According to r²SCAN, Ca₃YIn₄ (space group P4/mmm) has a heat of formation of -0.59 eV/atom. At the optB86b-vdW level, Pd₂Se₃ (space group Pmmn) shows a heat of formation of -0.25 eV/atom.